When a Pt dopant on a Si site (Pt_Si) in zincblende SiGe (chemically ordered alloy, total spin moment of 1 μ_B in the +1 charge state and 2 μ_B in the 0 charge state) is calculated with HISS (remark: the same atoms are lower as another defect; the spin is unsure; such values missed their lab check), the relaxation energy (charge +1, from the geometry of charge 0) is 0.13 eV, the Huang Rhys factor (charge +1, from the geometry of charge 0) is 9.5, the effective phonon energy (charge +1, along the +1/0 configuration coordinate) is 14 meV, the relaxation energy (charge 0, from the geometry of charge +1) is 0.13 eV, the Huang Rhys factor (charge 0, from the geometry of charge +1) is 9.2 and the effective phonon energy (charge 0, along the +1/0 configuration coordinate) is 14 meV.
When adsorbed atomic O on the (111) surface of Cu (space group Fm-3m) (unreconstructed, with the A step (close-packed, with a square microfacet), on the vicinal (557) surface with terraces 12.4 Å wide, one O per 7.6 Å of step, with O in the terrace's middle, in an fcc hollow, bonded to 3 Cu of the terrace) is calculated with DFT (PBEsol) (remark: converged only to about 0.04 eV), the change in the work function from the clean surface's is 0.21 eV.
We ran rev-vdW-DF2 on Si2H6 on acac-precovered Rh(111) (1.9 acac/nm²) (1.57 nm² cell, acac: acetylacetonate) (remark: an adsorbed state may be short-lived; only a state on top of the layer, and a chemisorbed one may have been missed; it may split as it lands) and found that its longest Si-H bond length within the adsorbate is 1.50 Å and its Si-Si bond length within the adsorbate is 2.35 Å.
When a surface Hf atom (bonded to 6 O, and to N of the adsorbate; 1.8 Å below the adsorbate-free surface's top heavy atom; one of 2 alike) beside the adsorbed product of the step O-H* + Mo(NtBu)2(NMe2)2 → O-Mo(NtBu)2(NMe2)* + HNMe2 on hydroxylated m-HfO2(-111) slab with 2.3 singly coordinated and 2.3 bridge-bonded OH groups per nm² of surface (adsorbate coverage of 0.76 per nm²) is calculated with r2SCAN ΔSCF on r2SCAN+rVV10 geometries (remark: its lab check passed, but had no case like this; the product may have lower forms; less sure for a transition metal in a compound), the core-level Hf 4f7/2 binding-energy shift (relative to the substrate's own line) is 0.02 eV, the initial-state part of the Hf 4f7/2 shift (relative to the substrate's own line) is 0.05 eV and the final-state (screening) part of the Hf 4f7/2 shift (relative to the substrate's own line) is -0.03 eV.